First-principles data

PBEsol gives hexagonal NbZr5C2N4 in #187 an elastic constant C33 of 554.2 GPa, an elastic constant C44 of 123.3 GPa, a Poisson's ratio (Hill average) of 0.251, a longitudinal speed of sound in a polycrystal of 7.971 km/s, a transverse speed of sound in a polycrystal of 4.599 km/s and an elastic Debye temperature of 666.9 K.
r2SCAN gives Cd4ZnS4Te in I-4m2 a formation energy of -0.8 eV per atom.
LDA gives trigonal Sn2TiS4Se2 in #164 a calculated band gap of 0.2 eV.
MACE-MPA-0+D3(BJ) (machine-learned potential) gives monoclinic TaLa2NaS6 in #14 a bulk modulus of 66 GPa.
GFN1-xTB (tight binding) predicts that TiB3N4 in Pm (remark: without LO-TO splitting) has a highest zone-center phonon frequency of 1113 cm⁻¹.
TASK predicts that trigonal Zn4Mg2S5Se in #156 has a calculated band gap of 3.4 eV.
r2SCAN predicts that orthorhombic BiLi2Rb4Sb in #38 has a calculated smallest direct gap of 1.122 eV.
r2SCAN+SOC gives alpha-Ta2C in P-3m1 a density of states within about 0.2 eV of the Fermi level of 0.201 states/eV per atom.